DFT results

At the DFT-PBEsol level, NaHf3N4 in R-3m shows a net moment of 0.00 μB per atom.
At the r2SCAN+rVV10 level, Bi$_{4}$TeSe$_{5}$ in P-3m1, No. 164 shows a net moment of 0.00 μB per atom.
According to r2SCAN+U+rVV10, Ca5Ni4V6O24 in I4122 (remark: the magnetic order is undecided) has a net moment of 0.00 μB per atom.
At the DFT (r2SCAN) level, Lu$_{2}$CrO$_{6}$ in Pc, No. 7 shows a net moment of 0.00 μB per atom.
According to r2SCAN+U, TlCa5Co2(SeO3)8 in P2/c (remark: the magnetic order is undecided) has a net moment of 0.17 μB per atom.
At the DFT-PBEsol level, SrCu2Si2 in I4/mmm shows a net moment of 0.00 μB per atom.
According to r2SCAN+rVV10, Cu$_{2}$Zn$_{2}$Ge$_{3}$I$_{12}$ in C2/m, No. 12 has a net moment of 0.00 μB per atom.
At the DFT (r2SCAN) level, Zr$_{6}$Co$_{5}$As$_{7}$ in P3m1, No. 156 shows a net moment of 0.00 μB per atom.
At the DFT (r2SCAN) level, Zr$_{15}$O$_{29}$(TeO$_{3}$) in P1, No. 1 shows a net moment of 0.00 μB per atom.
According to DFT (r2SCAN), CdSeS in P213 has a net moment of 0.00 μB per atom.
According to DFT (r2SCAN), ThCo$_{2}$Si$_{2}$ in I4/mmm, No. 139 has a net moment of 0.29 μB per atom.
According to hybrid DFT (HSE06), K$_{2}$Ti$_{2}$O$_{3}$Se$_{2}$ in C2/m, No. 12 has a net moment of 0.00 μB per atom.